Simulation summary

IrAl (Pm3̄m, no. 221), random distribution of iridium vacancies, 2.8 per 100 lattice sites, or 6% of the Ir sites
functional: GGA-PBEsol
minimum Ir–Ir nearest-neighbor distance: 2.92 Å
closest Ir···Al contact: 2.52 Å
minimum Al–Al nearest-neighbor distance: 2.71 Å